Simulation summary

[rigid-ion Morse (force field)] rutile SnO2, +0.5% biaxial strain in the (001) plane: strain energy = 0.766 meV per atom, mean in-plane stress (negative in compression) = 2.022 GPa
[MACE-MPA-0+D3(BJ) (machine-learned potential)] beta-GaS [P63/mmc, #194], +2% biaxial strain in the (0001) plane: strain energy = 7.485 meV per atom, mean in-plane stress (negative in compression) = 2.546 GPa
[Buckingham (force field)] TiO2 [Pnma, #62], +4.5% biaxial strain in the (010) plane, other dimensions held (remark: doubtful: it relaxed to a cell whose proportions differ from the given one's by over 8%): strain energy = 51.34 meV per atom, mean in-plane stress (negative in compression) = 9.529 GPa
[PET-MAD-S 1.6 (machine-learned potential)] MgCu2 [I4/mmm, #139], -1.5% uniaxial strain along [100]: strain energy = 0.277 meV per atom, σ (uniaxial, tension positive) = -0.388 GPa
[CHGNet 0.3.0 (machine-learned potential)] wurtzite SiC, +1.5% biaxial strain in the (10-10) plane: strain energy = 4.236 meV per atom, mean in-plane stress (negative in compression) = 4.594 GPa
[PET-MAD-S 1.6 (machine-learned potential)] WTiO4 [Cmmm, #65], +1% uniaxial strain along [010]: strain energy = 1.441 meV per atom, σ (uniaxial, tension positive) = 4.256 GPa
[PBEsol] stannite-type Cu2ZnSnSe4, +0.8% biaxial strain in the (001) plane: strain energy = 0.543 meV per atom, mean in-plane stress (negative in compression) = 0.531 GPa
[PET-OMat-S (machine-learned potential)] PbSnSTe [R3m], -1.2% biaxial strain in the (11-20) plane: strain energy = 1.577 meV per atom, mean in-plane stress (negative in compression) = -0.778 GPa